According to DFT-r2SCAN, a substitutional S impurity at the O site (site 1 of 2) in trirutile MgBi2O6 (substitution level 1/24) has a substitutional energy of 3.0 eV.
According to TASK, the (110) surface of LiAlTe2 (I-42d) (20.2 Å film) has a calculated band gap E_g of 3.3 eV.
According to DFT-PBEsol, a neutral Be vacancy in BeCdSe2 (P-4m2) (32-atom cell, from the pure elements) has a defect formation enthalpy ΔH_f of 3.1 eV.
According to PET-OMat-S (machine-learned potential), Mn2Al (I4/mmm) has a lowest zone-center optical phonon frequency (negative if imaginary) of 314.2 cm-1.
At the r2SCAN+rVV10 level, Sr3CuPtO6 (C2/c) (remark: not the ground state) shows a maximum local spin moment of 0.634 Bohr magnetons.
According to DFT-r2SCAN, the (11-20) facet of CoAgCu5 (R3m) (6.5 Å thick layer) has a γ_surf of 1.5 J m⁻².
At the DFT-r2SCAN level, a (11-20) thin film of PbSnTe2 (thickness ≈ 9 Å, indexed as {110} in the underlying cubic cell, Se substituted for the outermost Te) shows a VBM depth below vacuum of 4.7 eV.
According to DFT-PBEsol, the (0 0 1) facet of PtNiZn3 (C2/c) (6.4 Å thick layer) has a WF of 4.9 eV.
According to DFT-PBEsol, Be4SbAsN6 (Cm) has a longitudinal wave speed c_L in a polycrystal of 8.659 km s⁻¹, an aggregate shear-wave velocity V_S of 5.246 km s⁻¹ and a Debye temperature from elastic wave velocities of 825.3 K.
According to vdW-DF3-opt1, MgScCu2Ga2 (P-3m1) has a density of states within about 0.2 eV of the Fermi energy of 0.447 states/eV per atom.
At the PBEsol+D3 level, the (0 1 0) facet of ordered InAs0.4Sb0.6 (Imm2) (11.2 Å thick layer) shows a VBM depth below vacuum of 4.6 eV.
At the DFT-HSE06 level, the (11-20) facet of BaCu2Si (P6_3/mmc) (10.3 Å thick layer) (remark: doubtful: it includes the strain energy of another functional's geometry) shows a γ_surf of 0.8 J m⁻².
At the DFT-PBEsol level, the (1 1 0) facet of Mg5PdAg4 (P4/mmm) (9.2 Å thick layer) shows a WF of 4.1 eV.
At the DFT-r2SCAN level, the (10-10) facet of La3Bi2Se (P-3m1) (11.7 Å thick layer) shows a density of states within about 0.2 eV of the Fermi energy of 0.699 states/eV per atom.
At the DFT-PBEsol level, BaAuZnIn (R3m) shows a density of states within about 0.4 eV of the Fermi energy of 0.645 states/eV per atom.
At the DFT-HSE06 level, SrZnSbF (P4/nmm) shows a calculated maximum gap around the Fermi energy of 0.578 eV and a calculated ε(lowest unoccupied) − ε(highest occupied) of 0.578 eV.